First-principles data

[HISS] Tl2HgGeTe4 (space group I-42m), (100) surface, 12.5 Å film: calculated energy band gap = 1.3 eV
[hybrid DFT (HSE06)] Sn1 V2(110) (space group I4/mmm), 11.4 Å film: calculated energy band gap = 0.0 eV
[HSE03] hcp Au(112̄0), 8.5 Å film: calculated energy band gap = 0.0 eV [experiment: bulk Au (phase not stated): band gap 0 eV (a metal, no gap)]
[HSE12] N2 Sc1 Y1 (space group R3̄m): calculated energy band gap = 1.3 eV
[evGW0@r2SCAN] Al2 As6 Ga1 In3 (space group Cm): calculated energy band gap = 1.3 eV
[DFT (PBEsol)] As5 Ga6 P1 (space group C2): calculated energy band gap = 0.6 eV
[DFT (r2SCAN)] hcp Ag(101̄1), 8.8 Å film: calculated energy band gap = 0.0 eV [experiment: bulk Ag (Fm-3m): band gap 0 eV (a metal, no gap)]
[DFT (r2SCAN)] Ge4 Hf4 Nb1 V1 (space group P4/m): calculated energy band gap = 0.0 eV
[r2SCAN+rVV10] Ca5 Mn1 P4(010) (space group Cm), 4.0 Å film (remark: not the ground state): calculated energy band gap = 1.1 eV
[AM05] Al8 C2 O3 S5 (space group P1): calculated energy band gap = 2.7 eV
[hybrid DFT (HSE06)] Ca1 Mg1 Y1 Zn1 (space group F4̄3m): calculated energy band gap = 0.0 eV
[hybrid DFT (HSE06)] CoNi2 (space group C2/c), (001) surface, 12.0 Å film: calculated energy band gap = 0.0 eV